Computed values

Ca2Ta2O7/4H-SiC interface by dielectric-dependent PBE0 (remark: a learned potential made the glass) -> calculated insulator gap 6.343 eV
Er0.6La0.4O1.5/GaN interface by dielectric-dependent PBE0 (remark: a learned potential made the glass; 4f levels left out) -> calculated insulator gap 5.447 eV
amorphous Al0.6Hf0.4O1.7 on InGaAs2 by dielectric-dependent PBE0 (remark: a learned potential made the glass; this method failed its lab check) -> calculated insulator gap 6.811 eV
Al0.6Si0.4O0.38N0.88/GaSb interface by dielectric-dependent PBE0 (remark: a learned potential made the glass; this method failed its lab check) -> calculated insulator gap 4.969 eV
Sc2Ti2O7/1L-MoS2 interface by dielectric-dependent PBE0 (remark: a learned potential made the glass; this method failed its lab check) -> calculated insulator gap 5.085 eV
Al2O3/InAs interface by dielectric-dependent PBE0 (remark: a learned potential made the glass; this method failed its lab check) -> calculated insulator gap 7.250 eV
amorphous La1O0.91N0.39 on monolayer MoTe2 by dielectric-dependent PBE0 (remark: a learned potential made the glass; this method failed its lab check) -> calculated insulator gap 2.799 eV
Si3N4/1L-WS2 interface by dielectric-dependent PBE0 (remark: a learned potential made the glass; this method failed its lab check) -> calculated insulator gap 4.655 eV
amorphous SnO2 on monolayer MoS2 by dielectric-dependent PBE0 (remark: a learned potential made the glass; this method failed its lab check) -> calculated insulator gap 2.889 eV
In0.6Sc0.4O1.5/GaN interface by dielectric-dependent PBE0 (remark: a learned potential made the glass) -> calculated insulator gap 3.624 eV
amorphous Al0.8P0.2O1.7 on Ge7Sn by dielectric-dependent PBE0 (remark: a learned potential made the glass; this method failed its lab check) -> calculated insulator gap 8.116 eV
Al0.7Hf0.3ON0.43/4H-SiC interface by dielectric-dependent PBE0 (remark: a learned potential made the glass) -> calculated insulator gap 5.062 eV